{"formula": "β-Si3N4", "case": "Hf_Si-Mg_Si pair, total magnetization (μB): 0 for q = 0, 1 for q = -1", "xc": "HISS", "mass-weighted structural difference ΔQ = (Σ m_i ΔR_i²)^½ between charge states 0 and -1 [amu^½ Å]": 4.48, "ΔR_max between charge states 0 and -1 [Å]": 0.88}
{"formula": "corundum (Al2O3)", "case": "point defect Be_Al, total magnetization (μB): 1 for q = 0, 0 for q = -1", "xc": "r²SCAN", "mass-weighted structural difference ΔQ = (Σ m_i ΔR_i²)^½ between charge states 0 and -1 [amu^½ Å]": 1.27, "ΔR_max between charge states 0 and -1 [Å]": 0.13}
{"formula": "O interstitial near the amorphous Al2O3/bixbyite In2O3(001) interface", "case": "0.0 Å into the amorphous Al2O3 from interface 2, bonded to 1 Al + 1 In + 1 O at charge +2, bonded to 4 In at charge -2", "xc": "HSE06", "remark": "one site in one model; not converged with the cell's size; this method missed its lab check; includes rebonding", "mass-weighted atomic displacement on charge capture or emission, ΔQ (+2/0) [amu^½ Å]": 10.9}
{"formula": "monoclinic HfO2", "sg": "P21/c", "case": "C on O's site next to Sn on Hf's site, on the O site with 3 Hf neighbours at a mean 2.08 Å, net spin 0 μB at charge +2 and 1 μB at charge +1, in a metastable form at charge +1", "xc": "DD-r2SCAN", "remark": "it has rearranged away from the named sites; one charge is never the lowest (negative U)", "mass-weighted structural difference ΔQ = (Σ m_i ΔR_i²)^½ between charge states +2 and +1 [amu^½ Å]": 4.25, "ΔR_max between charge states +2 and +1 [Å]": 0.40}
{"formula": "monoclinic ZrO2", "case": "point defect Se_O, O site, CN = 4 (Zr), d_avg = 2.21 Å, M = 0 μB (q = +6), 1 μB (q = +5), metastable at q = +6", "xc": "HISS", "remark": "it has rearranged away from the named sites; one charge is never the lowest (negative U); an unsure charge correction", "mass-weighted structural difference ΔQ = (Σ m_i ΔR_i²)^½ between charge states +6 and +5 [amu^½ Å]": 9.10, "ΔR_max between charge states +6 and +5 [Å]": 0.74}
{"formula": "diamond cubic Si", "sg": "Fd-3m", "case": "Pt on Si's site next to interstitial O, net spin 0 μB at charge 0 and 1 μB at charge -1", "xc": "DD-r2SCAN", "mass-weighted structural difference ΔQ = (Σ m_i ΔR_i²)^½ between charge states 0 and -1 [amu^½ Å]": 1.53, "ΔR_max between charge states 0 and -1 [Å]": 0.09}
{"formula": "interstitial H near the interface of Hf0.5Zr0.5O2/SiO2 on Si(001)", "case": "1.7 Å into amorphous SiO2 from interface 2 = first SiO2/Hf0.5Zr0.5O2 boundary, +1 state bonded to 1 O, -1 state bonded to 2 Hf", "xc": "HSE06", "remark": "one site in one model; one charge is only metastable; this method missed its lab check; includes rebonding", "mass-weighted atomic displacement on charge capture or emission, ΔQ (+1/0) [amu^½ Å]": 7.9}
{"formula": "C", "sg": "No. 227", "case": "point defect Zn_C, total magnetization (μB): 3 for q = +1, 2 for q = 0", "xc": "HISS", "remark": "the spin is unsure", "mass-weighted structural difference ΔQ = (Σ m_i ΔR_i²)^½ between charge states +1 and 0 [amu^½ Å]": 0.60, "ΔR_max between charge states +1 and 0 [Å]": 0.05}
{"formula": "hexagonal GaN", "case": "Ca_Ga-Cd_Ga pair, total magnetization (μB): 1 for q = +1, 0 for q = 0", "xc": "r²SCAN", "remark": "the spin is unsure; may be a broken-symmetry spin state; one charge would lose its carrier to a band; depends on the cell's size", "mass-weighted structural difference ΔQ = (Σ m_i ΔR_i²)^½ between charge states +1 and 0 [amu^½ Å]": 0.49, "ΔR_max between charge states +1 and 0 [Å]": 0.04}
{"formula": "α-quartz SiO2", "sg": "No. 154", "case": "P_Si-P_Si pair, total magnetization (μB): 0 for q = +2, 1 for q = +1", "xc": "r²SCAN", "remark": "one charge is never the lowest (negative U); the pair isn't bound at some charges", "mass-weighted structural difference ΔQ = (Σ m_i ΔR_i²)^½ between charge states +2 and +1 [amu^½ Å]": 5.38, "ΔR_max between charge states +2 and +1 [Å]": 0.62}
{"formula": "4H-SiC", "case": "defect pair of Sc incorporated on the Si sublattice and vanadium incorporated on the Si sublattice, Si(k) and Si(k) sites, total magnetization 1 μ_B (q = +1) and 0 μ_B (q = 0), metastable structure at q = 0", "xc": "r²SCAN", "remark": "one charge would lose its carrier to a band", "mass-weighted structural difference ΔQ = (Σ m_i ΔR_i²)^½ between charge states +1 and 0 [amu^½ Å]": 0.93, "ΔR_max between charge states +1 and 0 [Å]": 0.12}
{"formula": "Cu_i near the SiO2/Si(001) interface in model 2", "case": "2.7 Å into the Si from interface 1, bonded to 1 O + 6 Si at charge +1, bonded to 1 O + 1 Si at charge -1", "xc": "HSE06", "remark": "one site in one model; includes a wider rearrangement of the stack; its depth differs with its charge; includes rebonding", "mass-weighted atomic displacement on charge capture or emission, ΔQ (+1/-1) [amu^½ Å]": 23.0}